Computed values

gray Se (under +3.38% shear between [0001] and [1-100]) was studied in r2SCAN+D3(BJ), where its energy relative to the unstrained cell equals 2.190 meV/atom and its shear stress equals 0.774 GPa.

Within PET-OMAD-S+D3(BJ) (machine-learned potential), chalcopyrite AgGaSe2 in I-42d (+1.6% uniaxial strain along [110]) is found to have an energy relative to the unstrained cell of 0.997 meV/atom and a uniaxial stress, positive in tension of 0.833 GPa.

PdPt3 in I4/mmm ((001) biaxial strain, ε = +3%) was studied in PBEsol (remark: doubtful), where its energy relative to the unstrained cell equals 14.41 meV/atom.

Within GFN1-xTB (tight binding), ordered Sn0.5Ge0.25Si0.25 in Pmm2 (ε_biax = +1.5% in the (001) plane, all other strains zero) is found to have an energy relative to the unstrained cell of 5.690 meV/atom and a mean in-plane stress, positive in tension of 2.128 GPa.

Within PBEsol, Ag2Mg2P4Sr3 in P-3m1 ((10-10) biaxial strain, ε = +2%) is found to have an energy relative to the unstrained cell of 6.530 meV/atom and a mean in-plane stress, positive in tension of 2.235 GPa.

Within PBEsol, CuHgNaSe4Sn in I-4 ((110) biaxial strain, ε = -1.2%) is found to have an energy relative to the unstrained cell of 1.748 meV/atom and a mean in-plane stress, positive in tension of -0.874 GPa.

zinc blende MgSe in F-43m ((110) biaxial strain, ε = -0.75%) was studied in WC, where its energy relative to the unstrained cell equals 0.673 meV/atom and its mean in-plane stress, positive in tension equals -0.541 GPa.

Within PET-OMat-S (machine-learned potential), ordered Mg0.75Zn0.25O in R-3m (-1.5% [0001] uniaxial strain) is found to have an energy relative to the unstrained cell of 2.037 meV/atom and a uniaxial stress, positive in tension of -4.398 GPa.

Within GFN1-xTB (tight binding), β-Ga2O3 (ε_biax = +2% in the (001) plane, all other strains zero) is found to have an energy relative to the unstrained cell of 7.781 meV/atom and a mean in-plane stress, positive in tension of 5.317 GPa.

Sc2InN3 in I4/mmm (+2.25% biaxial strain in the (001) plane, other dimensions held) was studied in PET-MAD-S 1.6 (machine-learned potential), where its energy relative to the unstrained cell equals 15.42 meV/atom and its mean in-plane stress, positive in tension equals 8.763 GPa.

Within MS-B86bl, ordered Sn0.125Si0.875 in P3m1 ((0001) biaxial strain, ε = +2.4%) is found to have an energy relative to the unstrained cell of 14.74 meV/atom and a mean in-plane stress, positive in tension of 4.478 GPa.

Au (+3% [110] uniaxial strain) was studied in WC (remark: doubtful), where its energy relative to the unstrained cell equals 4.849 meV/atom.

LaAg2GeSi in I4mm (+2.4% biaxial strain in the (001) plane) was studied in SevenNet-0 (machine-learned potential), where its energy relative to the unstrained cell equals 6.208 meV/atom and its mean in-plane stress, positive in tension equals 1.892 GPa.

Within r2SCAN+rVV10, GaAlTeS in P3m1 (-2.4% biaxial strain in the (0001) plane, other dimensions held) is found to have an energy relative to the unstrained cell of 12.18 meV/atom and a mean in-plane stress, positive in tension of -3.256 GPa.

orthorhombic perovskite LaO3Sc (+2.4% strain along [010], no Poisson relaxation) was studied in r2SCAN+D3(BJ)-ATM, where its energy relative to the unstrained cell equals 6.110 meV/atom and its uniaxial stress, positive in tension equals 5.929 GPa.

Within r2SCAN+D4, Ga2In2SSe3 in Pm ((001) biaxial strain, ε = -3%) is found to have an energy relative to the unstrained cell of 16.22 meV/atom and a mean in-plane stress, positive in tension of -3.445 GPa.